When C11H15N3O6S in P21, no. 4 is calculated with r²SCAN+rVV10, the avg. Bader charge (C) is 0.56 e, the avg. Bader charge (H) is 0.17 e, the avg. Bader charge (O) is -1.25 e, the avg. Bader charge (N) is -1.24 e and the avg. Bader charge (S) is 2.59 e. When Sc4PdSnO in Cmcm, no. 63 is calculated with r2SCAN, the avg. Bader charge (Sc) is 1.51 e, the avg. Bader charge (Pd) is -2.42 e, the avg. Bader charge (Sn) is -2.11 e and the avg. Bader charge (O) is -1.52 e. We ran r2SCAN on NiPt12In3 in P4/mmm and found that its avg. Bader charge (Ni) is 0.62 e, its avg. Bader charge (Pt) is -0.34 e and its avg. Bader charge (In) is 1.15 e. We ran r2SCAN on DyAl in Pm-3m, no. 221 and found that its avg. Bader charge (Dy) is 1.17 e and its avg. Bader charge (Al) is -1.17 e. We ran r2SCAN on LaRh2GeP in P4/nmm, no. 129 and found that its avg. Bader charge (La) is 1.58 e, its avg. Bader charge (Rh) is -0.57 e, its avg. Bader charge (Ge) is 0.04 e and its avg. Bader charge (P) is -0.48 e. We ran r2SCAN on Mg2SnS in R-3m, no. 166 and found that its avg. Bader charge (Mg) is 1.63 e, its avg. Bader charge (Sn) is -1.45 e and its avg. Bader charge (S) is -1.80 e. When C30H30N2O16Tm2 in P-1, no. 2 is calculated with r²SCAN+rVV10, the avg. Bader charge (N) is -1.31 e, the avg. Bader charge (H) is 0.15 e, the avg. Bader charge (Tm) is 2.31 e, the avg. Bader charge (C) is 0.46 e and the avg. Bader charge (O) is -1.28 e. When HfMo7 in Im-3m, no. 229 is calculated with r2SCAN, the avg. Bader charge (Hf) is 1.16 e and the avg. Bader charge (Mo) is -0.17 e. When LuAgSi in P-62m is calculated with r2SCAN, the avg. Bader charge (Lu) is 1.63 e, the avg. Bader charge (Ag) is -0.54 e and the avg. Bader charge (Si) is -1.09 e. When Rb4Cd3SnCl12 in Im-3m, no. 229 is calculated with r²SCAN+rVV10, the avg. Bader charge (Rb) is 0.90 e, the avg. Bader charge (Cd) is 1.22 e, the avg. Bader charge (Sn) is 1.39 e and the avg. Bader charge (Cl) is -0.72 e. We ran r²SCAN+rVV10 on C8H6N2O in P21/c, no. 14 and found that its avg. Bader charge (C) is 0.20 e, its avg. Bader charge (H) is 0.16 e, its avg. Bader charge (O) is -0.75 e and its avg. Bader charge (N) is -0.91 e. When 3R-molybdenum disulfide is calculated with r²SCAN+rVV10, the avg. Bader charge (Mo) is 1.31 e and the avg. Bader charge (S) is -0.66 e. We ran r²SCAN+rVV10 on RbGdMnSe3 in Cmcm, no. 63 and found that its avg. Bader charge (Rb) is 0.82 e, its avg. Bader charge (Gd) is 1.85 e, its avg. Bader charge (Mn) is 1.02 e and its avg. Bader charge (Se) is -1.23 e. We ran r²SCAN+rVV10 on CaIrF6 in C2/m, no. 12 and found that its avg. Bader charge (Ca) is 1.73 e, its avg. Bader charge (Ir) is 2.18 e and its avg. Bader charge (F) is -0.65 e. When MgSe2O5 in Pbcn is calculated with r2SCAN, the avg. Bader charge (Mg) is 1.78 e, the avg. Bader charge (Se) is 2.12 e and the avg. Bader charge (O) is -1.20 e. When Cr3Ir5 in Amm2, no. 38 is calculated with r2SCAN, the avg. Bader charge (Cr) is 1.00 e and the avg. Bader charge (Ir) is -0.60 e.